Calculations on a (100)-oriented film of IrCoGeSi (about 14 Å thick (on the ordered crystal's own axes), with Ta for the outermost Ge) with DFT-PBE yield a workfunction of 4.07 eV.
With DFT (r2SCAN), we obtain for the Nb$_{W}$ defect in WReO$_{6}$ (P4/mmm, no. 123) (1 in 4) (remark: doubtful) a density of electronic states g(E) within roughly 0.4 eV on either side of the Fermi level of 0.154 states/eV per atom.